Simulation summary

crystal; symmetry; theory; remark; energy of mixing ΔE_mix (reference states: PtCu3 and PdCu3, both in space group Pm-3m) [meV per atom]
PdPtCu6; Fm-3m; WC; doubtful: it includes the strain energy of another functional's geometry; -4.957